DFT results

wurtzite zinc(II) oxide (#186), interstitial sulfur (S_i) diffusion, path: the lowest for long-range travel, charge 0 by r2SCAN (remark: a rival form or path lies close; not checked against measurements) → lowest principal value of the elastic dipole difference, saddle point minus orientation-averaged ground state (positive = expansive) -2.8 eV, intermediate principal value of the saddle-point elastic dipole tensor relative to the orientation-averaged ground state (positive = expansive) -2.2 eV, highest principal value of the activation elastic dipole tensor (saddle point minus orientation-averaged ground state, positive for expansion) 5.7 eV
cubic calcium fluoride, interstitial nitrogen (N_i) diffusion, path: the lowest for long-range travel, charge -1 by PBEsol (remark: a rival form or path lies close; the supercell may bias an open shell's anisotropy; not checked against measurements) → lowest principal value of the elastic dipole difference, saddle point minus orientation-averaged ground state (positive = expansive) 1.2 eV, intermediate principal value of the saddle-point elastic dipole tensor relative to the orientation-averaged ground state (positive = expansive) 3.7 eV, highest principal value of the activation elastic dipole tensor (saddle point minus orientation-averaged ground state, positive for expansion) 4.2 eV